Calculated properties

Q: What does r2SCAN+D3(BJ) give for Ga3Al3Sb3BiAs2 (#8) (remark: doubtful: it includes the strain energy of another functional's geometry)?
A: The enthalpy of mixing ΔH_mix from the R3m end members GaAlSbBi and GaAlSbAs is -2.155 meV per atom.